* TaCo [#221], (001) plane strained biaxially by -3%: HSE06 (remark: not the ground state; doubtful) strain-induced change in total energy 29.51 meV/atom, average in-plane stress (tensile positive) -10.99 GPa
* SrIr2B2 [#70], (001)-plane biaxial strain: +4.5%, cell clamped out of plane: r2SCAN (remark: doubtful) strain-induced change in total energy 69.42 meV/atom
* ordered ScGa2Al0.5In0.5O6 [#5], -1% [100] uniaxial strain: r2SCAN strain-induced change in total energy 0.688 meV/atom, uniaxial stress (tension positive) -1.737 GPa
* ordered PbSe0.5S0.5 [#123], +4.5% [001]/[110] shear strain: PET-OMAD-S (machine-learned potential) strain-induced change in total energy 1.962 meV/atom, shear stress 0.522 GPa